Calculations on a (201)-oriented Sc$_{3}$TaN$_{4}$ surface (Cmmm, #65) with r2SCAN yield an E$_{vac}$ − E$_{F}$ of 2.12 eV.
With r2SCAN, we obtain for a (102)-oriented Zr$_{3}$Co$_{2}$Zn surface (P4/mmm, #123) an E$_{vac}$ − E$_{F}$ of 3.67 eV.
With r2SCAN, we obtain for a (10$\bar{1}$2) slab of MnGe (manganese monogermanide) (P6$_{3}$/mmc, #194) an E$_{vac}$ − E$_{F}$ of 4.85 eV.
With r2SCAN, we obtain for a (111)-oriented Nb$_{4}$FeP surface (P4/nbm, #125) an E$_{vac}$ − E$_{F}$ of 4.00 eV.
With r2SCAN, we obtain for the (10-10) surface of Gd3Ni7B2 (P63/mmc) an E$_{vac}$ − E$_{F}$ of 3.31 eV.
With r2SCAN, we obtain for the (21-30) surface of TbMg2 (P63/mmc) an E$_{vac}$ − E$_{F}$ of 3.43 eV.
Calculations on the (-221) surface of MnFe4Ga (P-1) with r2SCAN yield an E$_{vac}$ − E$_{F}$ of 4.59 eV.
Calculations on a (112)-oriented Rh$_{3}$Ge surface (I4/mcm, #140) with r2SCAN yield an E$_{vac}$ − E$_{F}$ of 4.80 eV.